Computed values

* gaseous MgCpPh, name: (cyclopentadienyl)(phenyl)magnesium: ωB97X-D3(BJ) Hirshfeld partial charge on magnesium 0.54 e, total Hirshfeld charge of the cyclopentadienyl group -0.20 e, Hirshfeld charge of the Ph ligand -0.34 e
* gaseous Mg(OiPr)2⁺, doublet, cation of: diisopropoxomagnesium: ωB97X-D3(BJ) Hirshfeld partial charge on magnesium 0.92 e, least positive Hirshfeld charge on one isopropoxo ligand -0.31 e, most positive Hirshfeld charge on one isopropoxo ligand 0.39 e, Hirshfeld spin density on Mg 0.02, lowest Hirshfeld spin population on one isopropoxo ligand 0.00, highest Hirshfeld spin population on one isopropoxo ligand 0.97